Simulation summary

When Cd6ZnHgS6Te2 (P1, no. 1) is calculated with PBEsol, the enthalpy of mixing ΔH_mix from the Cm end members Cd3ZnS3Te and Cd3HgS3Te is -1.233 meV/atom.